otherwise H-terminated 4H-SiC(000-1), reaction PH3(g) → PH2* + H* (dissociative adsorption) at two neighbouring top atoms (bare C and bare C), 0.98 nm² supercell by rev-vdW-DF2//r²SCAN+rVV10 (remark: not checked against measurements) => energy of adsorption before reaction, with negative values for bound states -1.71 eV, E(product) − E(separated reactants) -4.00 eV
InGaZnO4 (amorphous, quench rate = 3 K/ps), O atom (bonded to 2 In and 2 Zn; to 1 In and 3 Zn without the defect; 2.34 Å from the defect) at an O vacancy (charge +2; the missing O was bonded to 2 In and 2 Zn; nearest metals Zn at 2.1 Å, In at 2.2 Å, In at 2.3 Å, Zn at 2.5 Å and Ga at 2.7 Å) by LAK on r²SCAN geometries (remark: such values missed their lab check; a learned potential made the glass; includes a lasting rearrangement of the glass) => electric quadrupole coupling constant C_Q of the O-17 nucleus 1.69 MHz